DFT results

P21/c monoclinic phase of Hf0.5Zr0.5O2 with Dy dopants at 18.8% of cation sites and charge-neutralizing O vacancies at 4.69% of sites, no applied stress, one SQS realization with cell contents Hf13Zr13Dy6O61 | r²SCAN+rVV10 | mean Born effective charge on Dy atoms: 3.90 e | mean Born effective charge on Hf atoms: 5.13 e | mean Born effective charge on Zr atoms: 5.11 e | mean Born effective charge on O atoms: -2.57 e